RhPd (P-3m1) by HSE06 hybrid DFT -> calculated energy band gap 0.00 eV
Cr<sub>3</sub>Si (Pm-3n), Ir<sub>Cr</sub> defect, 1 in every 24 substituted by HSE06 hybrid DFT -> electronic DOS in a window of about ±0.4 eV centered on the Fermi energy 0.486 states/eV per atom
(10-10) NbWMn4 surface (P-3m1), 12.2 Å film by r2SCAN meta-GGA (remark: doubtful: the cells may be in different spin or electronic states, so their differences needn't come from the stated change) -> electronic DOS in a window of about ±0.2 eV centered on the Fermi energy 1.356 states/eV per atom
Ta2W2Mo3P7 (P3m1), neutral Mo-on-P antisite (site 4 of 7), 56-atom cell, from the pure elements by GAM (remark: doubtful: it includes the strain energy of another functional's geometry) -> E<sub>form</sub> 5.09 eV